Within DFT-LDA, a Sb atom occupying a Se lattice site (next to 2 Hf and 1 Zr) in Hf2ZrSe4Te2 in C2/m, monoclinic (Sb doping level: 25%) is found to have a density of states within about 0.4 eV of the Fermi level of 0.379 states/eV per atom.